First-principles data

PET-OMat-S (machine-learned potential) gives neutral Va(Nb) (4-fold site) in Nb5Ge2Sb (I4/mcm) (32-atom supercell, referenced to the pure elements) a defect formation energy of 1.47 eV.
HSE06 gives neutral Va(Se) (site 3 of 6) in titanium molybdenum selenide TiMo2Se6 (P3m1) (36-atom supercell, referenced to the pure elements) (remark: doubtful: it includes the strain energy of another functional's geometry) a defect formation energy of 3.37 eV.
r2SCAN+D3(BJ) gives neutral Va(Ga) (site 2 of 2) in scandium gallium aluminum nitride Sc3Ga3Al2N8 (Cmm2) (32-atom supercell, referenced to the pure elements) a defect formation energy of 7.34 eV.
r2SCAN predicts that neutral Ge(Ta) in tantalum vanadium germanide Ta4VGe3 (C2/c) (32-atom supercell, referenced to the pure elements) has a defect formation energy of 2.10 eV.